Simulation summary

AgCuGa2O4 in P-6m2, No. 187, at a pressure of 1.5 GPa
functional: DFT-PBEsol
volume: 11 Å³ per atom